Computed values

[LDA] lead lutetium niobium oxide (Pb₂LuNbO₆) [R3, No. 146], compare: mixture: band gap calculated within the local density approximation = 2.77 eV